* GaAl2Sb2As (Imm2), +1% biaxial strain in the (001) plane: HSE06@PBE calculated band gap 1.11 eV
* GaAlP2 (Cm), Cm order with 44% unlike pairs: PBEsol atomic volume 20.3 Å³ per atom